HSE06 ΔSCF gives an O atom (bonded to 1 H at 0.96 Å and 3 Hf at 2.12 to 2.73 Å; bonded to the added H; 1.6 Å into the amorphous HfO2 from the interface) at interstitial H (charge +1; 0.7 Å into the amorphous HfO2 from the interface) in a stack of a-HfO₂ on a-In₃GaZn₂O₈ (remark: atoms' shifts narrowly missed their lab check; one small model of the interface) a ΔBE(O 1s) vs. the interior mean of defect-free amorphous HfO₂ of 2.42 eV.